Calculated properties

Calculations on Cu2Al3 in P-3m1 with r²SCAN+rVV10 yield an energy of formation of -0.18 eV/atom.
Calculations on ZrBr4 in No. 65 with HSE06 hybrid DFT yield a calculated band gap of 2.26 eV.